{"formula": "Pt3Hf2Mg2(10-11) slab", "sg": "R-3m, no. 166", "case": "11.7-Å-thick slab", "xc": "MGGAC", "workfunction [eV]": 3.31}
{"formula": "Hf6NO", "sg": "P-31c", "case": "P substituting for N, 1 in 4", "xc": "HSE06 hybrid DFT", "DOS near E_F (about ±0.4 eV) [states/eV per atom]": 0.382}
{"formula": "Ga4Se4TeS", "sg": "Pmm2", "xc": "GW (G0W0 from r²SCAN)", "theoretical band-gap energy [eV]": 3.09}
{"formula": "MoV2S6", "sg": "C2/m, no. 12", "case": "free-standing 2D crystal, 1-layer slab", "xc": "mBEEF", "remark": "doubtful: it includes the strain energy of another functional's geometry", "E_form [eV/atom]": -0.78}
{"formula": "ReNa2RbO4", "sg": "I-4, no. 82", "xc": "MACE-MPA-0 (machine-learned potential)", "bulk modulus B_0 [GPa]": 37}
{"formula": "InPt2Sc(110) slab", "sg": "P4/mmm, no. 123", "case": "12.1-Å-thick slab", "xc": "DFT (PBEsol)", "remark": "doubtful", "DOS near E_F (about ±0.2 eV) [states/eV per atom]": 0.454}
{"formula": "PdTi4S8(001) slab", "sg": "I-4m2, no. 119", "case": "9.9-Å-thick slab", "xc": "TM", "remark": "doubtful: it includes the strain energy of another functional's geometry", "specific surface energy [J m-2]": 0.44}
{"formula": "YPd4Al3", "sg": "R-3m", "case": "neutral Pd vacancy (14-fold site), 32-atom cell", "xc": "DFT (PBEsol)", "DOS near E_F (about ±0.4 eV) [states/eV per atom]": 0.424}
{"formula": "PtIr3(110) slab", "sg": "P4/mmm, no. 123", "case": "9.6-Å-thick slab", "xc": "SG4", "workfunction [eV]": 5.51}
{"formula": "Co5FeMn", "sg": "P2/m, no. 10", "xc": "MEAM (force field)", "bulk modulus B_0 [GPa]": 186}
{"formula": "NaTbS2", "sg": "R-3m", "xc": "HLE17", "maximum site-projected spin moment [Bohr magnetons]": 5.515}
{"formula": "BiSn2SbSe4S", "sg": "Cm, no. 8", "xc": "HSE06 hybrid DFT", "theoretical band-gap energy [eV]": 0.00}
{"formula": "thallium(III) chloride (TlCl3)", "sg": "C2/m, no. 12", "xc": "r2SCAN meta-GGA", "theoretical band-gap energy [eV]": 2.75}
{"formula": "Ti10Ge3Si3", "sg": "P-62m", "xc": "HSE06 hybrid DFT", "DOS near E_F (about ±0.4 eV) [states/eV per atom]": 0.426}
{"formula": "rhombohedral perovskite AlBiO3", "xc": "B3PW91", "theoretical widest gap in the density of states around E_F [eV]": 4.569, "theoretical E_LUMO − E_HOMO [eV]": 4.569}
{"formula": "RhY2Si2(010) slab", "sg": "C2/m, no. 12", "case": "8.3-Å-thick slab", "xc": "WC", "DOS near E_F (about ±0.2 eV) [states/eV per atom]": 0.756}
{"formula": "scandium monochloride (ScCl)", "sg": "R-3m, no. 166", "case": "free-standing 2D crystal, 3-layer", "xc": "LDA (VWN)", "DOS near E_F (about ±0.2 eV) [states/eV per atom]": 1.826}
{"formula": "ZnAg7Au3", "sg": "P3, no. 143", "case": "Cu dopant on an Au site, 1 out of 9", "xc": "HSE06 hybrid DFT", "remark": "doubtful: it includes the strain energy of another functional's geometry", "substitution energy [eV]": 0.34}
{"formula": "W3Au", "sg": "Pm-3n", "xc": "PET-OMAD-S (machine-learned potential)", "E_form [eV/atom]": 0.31}
{"formula": "In4Cu2AuNi5", "sg": "P3m1, no. 156", "case": "Ag dopant on a Cu site (next to 3 Au, 5 In and 6 Ni), 1 out of 6", "xc": "AM05", "remark": "doubtful: it includes the strain energy of another functional's geometry", "substitution energy [eV]": 0.17}
{"formula": "Ga3InS4", "sg": "R3m, no. 160", "case": "neutral Ga self-interstitial, 32-atom simulation cell, with respect to the elemental phases", "xc": "r²SCAN+D3(BJ)-ATM", "energy of formation [eV]": 2.17}
{"formula": "AlZn3Sr2", "sg": "P-6m2, no. 187", "xc": "HSE06 hybrid DFT", "theoretical band-gap energy [eV]": 0.00}
{"formula": "alpha-diniobium carbide", "sg": "Pnma, no. 62", "xc": "HSE06 hybrid DFT", "DOS near E_F (about ±0.4 eV) [states/eV per atom]": 0.217, "shear modulus (VRH average) [GPa]": 141.6, "isotropic Young's modulus in the Voigt–Reuss–Hill (VRH) scheme [GPa]": 357.7, "Poisson's ratio (Voigt–Reuss–Hill average)": 0.264, "v_L (polycrystal) [km s⁻¹]": 7.464, "speed of sound (shear waves, polycrystal) [km s⁻¹]": 4.230}
{"formula": "VRbCl6(010) slab", "sg": "C2/m, no. 12", "case": "10.3-Å-thick slab", "xc": "DFT (PBEsol)", "IP [eV]": 7.15}
{"formula": "BiGa3(0001) slab", "sg": "P63/mmc, no. 194", "case": "11.5-Å-thick slab", "xc": "DFT (PBEsol)", "workfunction [eV]": 4.16}
{"formula": "Ta3Ni2", "sg": "I4/mmm", "case": "(110) surface, 8.9 Å film", "xc": "EAM (force field)", "specific surface energy [J m-2]": 1.94}
{"formula": "V3Ti2ZrC6", "sg": "C2/m, no. 12", "case": "Mn dopant on a Ti site, 1 out of 4", "xc": "HSE06 hybrid DFT", "DOS near E_F (about ±0.4 eV) [states/eV per atom]": 0.260, "spin polarization near E_F [%]": 27.10, "total spin magnetic moment of the cell [Bohr magnetons]": 5.975, "maximum site-projected spin moment [Bohr magnetons]": 3.186}
{"formula": "V2GdO4", "sg": "I41/amd, no. 141", "case": "Ta dopant on a Gd site, 1 out of 4", "xc": "DFT (PBEsol)", "remark": "not the ground state", "substitution energy [eV]": 4.53}
{"formula": "Rh2YAs2(100) slab", "sg": "P4/nmm, no. 129", "case": "8.3-Å-thick slab", "xc": "r2SCAN meta-GGA", "specific surface energy [J m-2]": 1.03}
{"formula": "CuCaSb", "sg": "P63/mmc, no. 194", "xc": "HSE06 hybrid DFT", "remark": "doubtful", "theoretical band-gap energy [eV]": 0.34}
{"formula": "CoCu2Al4", "sg": "C2/m", "case": "(110) surface, 7.9 Å film", "xc": "DFT (PBEsol)", "specific surface energy [J m-2]": 1.32}
{"formula": "RbScTl2Cl6", "sg": "R3", "xc": "DFT (PBEsol)", "bulk modulus B_0 [GPa]": 17}